DFT results

## R3m NiS(11-20) on Pna21 MgSiN2(010)
r2SCAN+rVV10 with HSE06 band edges results
remark: this method failed a lab check: a barrier's change between two metals on one substrate
electron barrier: 3.70 eV
hole barrier: 1.89 eV

## Sc3In–InGaAs2 (001) interface
r2SCAN with HSE06 band edges results
remark: this method failed its lab check
electron barrier: -0.57 eV
hole barrier: 1.09 eV

## A15 Nb3Te (110) on a skutterudite CoSb3 (110) substrate
r2SCAN+rVV10 with HSE06 band edges results
remark: this method failed a lab check: a barrier's change between two metals on one substrate
electron barrier: 0.54 eV
hole barrier: 0.22 eV

## W (110)/Bi2Se3 monolayer contact
r2SCAN+rVV10 with HSE06 band edges results
remark: the sheet didn't stay whole; this method failed a lab check: a barrier's change between two contacts, against spectra
electron barrier: -0.528 eV